{"formula": "Cr3MoNb2", "sg": "R-3m", "xc": "LDA", "DOS near E_F (about ±0.4 eV) [states/eV per atom]": 1.157, "formation energy referenced to the Fd-3m phases of NbCr2 and NbMo2 [meV per atom]": 27.71}
{"formula": "Pd3Nb2O8", "sg": "P-1", "case": "on the lattice of Cu3Nb2O8", "xc": "vdW-DF-cx", "DOS near E_F (about ±0.4 eV) [states/eV per atom]": 0.302}
{"formula": "Cr3Si", "sg": "Pm-3n", "xc": "HSE06", "DOS near E_F (about ±0.4 eV) [states/eV per atom]": 0.463, "maximum zone-centre vibrational frequency of the computational cell [cm-1]": 439.0}
{"formula": "MgPd9Zn2", "sg": "P-3m1", "xc": "HSE06", "DOS near E_F (about ±0.4 eV) [states/eV per atom]": 0.655, "maximum zone-centre vibrational frequency of the computational cell [cm-1]": 254.4, "formation energy referenced to the Pm-3m phases of Pd3Zn and Pd3Mg [meV per atom]": 1.793}